First-principles data

## La₃Pd₃Zn₈ intermetallic (Immm)
r2SCAN meta-GGA results
crystallographic density D_x: 7.82 g/cc
energy relative to the most stable decomposition products: 33 meV/atom
cohesion energy: 3.09 eV/atom
electronic density of states at the Fermi level N(E_F): 0.56 per eV per atom